Computed values

We ran GGA-PBEsol on La2ScAlSe6 (Fm-3m) and found that its mean electron effective mass is 0.40 m_e.